DFT results

| Compound | Case | Functional | Remark | C_Q(¹⁷O) [MHz] |
|---|---|---|---|---|
| amorphous InGaZnO4 | O atom (bonded to 1 In, 1 Ga and 1 Zn at 1.79 to 2.14 Å), defect-free, quenched sample 5 | HSE06 on r2SCAN geometries | such values missed their lab check; a learned potential made the glass | 5.73 |